First-principles data

a-HfO<sub>2</sub> slab with 6.7 surface OH per nm², reaction C5H10F3OSi* + H* → C5H11F3OSi at a full inhibitor layer of (dimethylamino)dimethyl(3,3,3-trifluoropropyl)silane (bound by SiMe2(C2H4CF3)(NMe2) + H* → SiC5H10F3* + C2H7N; 1.7 per nm²), cell footprint 1.19 nm² | transition-state theory on r²SCAN+rVV10 (remark: this method missed its lab check on layers' densities and losses; one patch of a glass that a learned potential made) | log10 of the net rate per site in s⁻¹ at 150 °C, for this reaction in the absence of competing ones -8.5 | log10 of the net rate per site in s⁻¹ at 250 °C, for this reaction in the absence of competing ones -3.1 | log10 of the net rate per site in s⁻¹ at 350 °C, for this reaction in the absence of competing ones 0.5 | log10 of the net rate per site in s⁻¹ at 450 °C, for this reaction in the absence of competing ones 3.0
amorphous SiO2 with 4.1 OH per nm², reaction Ru(tmm)(CO)3 → Ru(tmm)(CO)2* + CO (Ru(tmm)(CO)3 = tricarbonyl(trimethylenemethane)ruthenium) at a full inhibitor layer of (dimethylamino)dimethyl(octyl)silane (bound by SiMe2(nOct)(NMe2) + H* → SiC10H23* + C2H7N; 2.8 per nm²), less one molecule per cell,, 1.45 nm² cell, gas at 10 Pa | transition-state theory on ωB97M-V//r²SCAN+rVV10 (remark: not checked against measurements; an unconfirmed saddle; one patch of a glass that a learned potential made; the reference layer relaxed to a lower form; the separated products may be too high; the slab has a lower form; with estimated vibrations) | log10 of the net rate per site in s⁻¹ at 150 °C, for this reaction in the absence of competing ones -13.8 | log10 of the net rate per site in s⁻¹ at 250 °C, for this reaction in the absence of competing ones -11.5 | log10 of the net rate per site in s⁻¹ at 350 °C, for this reaction in the absence of competing ones -9.9
W (110), bare, isopropoxodimethylaluminium adsorbed on a full inhibitor layer of aniline (bound by aniline → C6H6N* + ½ H2; 2.7 per nm²), less one molecule per cell,, cell footprint 1.48 nm² | r²SCAN+rVV10 | minimum interatomic distance between Al of the adsorbed molecule and W of the substrate surface 2.76 Å | height of the precursor's Al relative to the undisturbed layer's topmost non-H atom -0.2 Å | total Bader charge of the adsorbed molecule -0.10 e
Cu (111), bare, reaction HfCl4 → HfCl3* + Cl* at a full inhibitor layer of pyridine (bound by pyridine → C5H4N* + ½ H2; 4.7 per nm²), less one molecule per cell,, 1.48 nm² supercell, gas pressure 10 Pa | transition-state theory on optB88-vdW//r²SCAN+rVV10 (remark: not checked against measurements; from a constrained structure, not a true saddle; the inhibitors move aside, over an unknown barrier; the top may be a constrained point on the way into the layer; with estimated vibrations) | log10 of the first-order rate constant for reaction of the adsorbed species, in s⁻¹, at 250 °C 9.9 | log10 of the reverse rate constant in s⁻¹ at 250 °C 12.0
Ru (0001), bare, reaction RuO4 → RuO4* (between the inhibitors) at a full inhibitor layer of butanoic acid (bound by nPrCOOH → C4H7O2* + ½ H2; 6.3 per nm²), 1.57 nm² supercell, gas pressure 10 Pa | transition-state theory on rev-vdW-DF2//r²SCAN+rVV10 (remark: not checked against measurements; from a constrained structure, not a true saddle; the adsorbed precursor is ionized, so this holds only at about one per cell; the inhibitors move aside, over an unknown barrier; the top may be a constrained point on the way into the layer; with estimated vibrations) | log10 of the net rate per site in s⁻¹ at 150 °C, for this reaction in the absence of competing ones -23.7 | log10 of the net rate per site in s⁻¹ at 250 °C, for this reaction in the absence of competing ones -19.1 | log10 of the net rate per site in s⁻¹ at 350 °C, for this reaction in the absence of competing ones -15.9
bare TiN(100), reaction Ru(EtCp)(NC4H4) → C11H12NRu* + H* (by C-H scission, on the surface's metal atoms; Ru(EtCp)(NC4H4) = (ethylcyclopentadienyl)(pyrrolyl)ruthenium) at a full inhibitor layer of aniline (bound by aniline → C6H6N* + ½ H2; 4.5 per nm²), 1.78 nm² cell | r²SCAN+rVV10 (remark: not checked against measurements; from a constrained structure, not a true saddle; its electronic state is in doubt; the inhibitors move aside, over an unknown barrier) | activation energy from the adsorbed state 4.77 eV